Formula; Symmetry; System; Functional; Remark; Surface formation energy [J/m^2]; experiment
scheelite VLuO4(1 0 1) slab; -; Lu-terminated, with O beneath; r2SCAN; -; 1.14; -
Co3BaO6(1 0 -1) slab; C2/m; terminated by 3 O, with BaCo3 beneath; r2SCAN+U; -; 1.08; -
Fe2Ba3O5Te(0 0 1) slab; P4/mmm; terminated by a half layer of Te, with Ba beneath; r2SCAN; -; 0.64; -
BiF3; P-3c1; (10-11) surface, ending in F over half a plane of F, half a plane of F and Bi; r2SCAN; -; 0.44; -
Ti2CaF10(1 0 -2) slab; C2; F-terminated, with F and CaTi2F6 beneath; r2SCAN; -; 0.18; -
BiAl2As(1 0 1) slab; I-42d; terminated by a half layer of Al, with Bi beneath; r2SCAN+rVV10; -; 1.12; -
hexagonal close-packed Zr(10-10) slab; -; Zr-terminated, with Zr beneath; r2SCAN; -; 1.82; Zr (α (hcp), P63/mmc): mean surface energy = 1.9 J/m²
AlGdO3 perovskite(0 1 0) slab; -; terminated by a half layer of GdO, with O beneath; r2SCAN; -; 2.28; -
brannerite-type CuV2O6; C2/m; (110) surface, ending in O over O and V; r2SCAN; -; 0.60; -
C15 ZrFe2; Fd-3m; (110) surface, ending in half a plane of Fe over ZrFe; r2SCAN; -; 2.51; -
Sb3AsS6(0 1 0) slab; Pmc21; S-terminated, with As, S, S and Sb beneath; r2SCAN+rVV10; -; 0.37; -
SrBaSi(1 0 0) slab; Pnma; Ba-terminated, with Sr beneath; r2SCAN; The ionisation energy lies outside the usual range, so it may be wrong; 0.54; -
CrLa2N4(0 0 1) slab; Pnma; La-terminated, with 2 N beneath; r2SCAN; -; 0.93; -
C10H12MnN2O6(1 0 0) slab; C2/c; terminated by a half layer of H, with H beneath; r2SCAN+rVV10; -; 0.17; -
fergusonite LaNbO4; C2/c; (010) surface, ending in 2 O over La; r2SCAN; -; 0.70; -
Sc4Ba3O9(01-12) slab; R-3m; terminated by a half layer of BaO, with O beneath; r2SCAN; -; 0.94; -